Simulation summary

Pd$_2$NaSe$_3$ (space group P-3m1) by r2SCAN+rVV10 -> total magnetic moment per atom 0.00 Bohr magnetons per atom
AuAgCa$_2$O$_4$ (space group Cmce) by r²SCAN -> total magnetic moment per atom 0.00 Bohr magnetons per atom
Zr$_2$CN (space group R-3m) by r²SCAN -> total magnetic moment per atom 0.00 Bohr magnetons per atom
Ge$_3$Te$_2$Se$_6$ (space group Cccm) by r2SCAN+rVV10 -> total magnetic moment per atom 0.00 Bohr magnetons per atom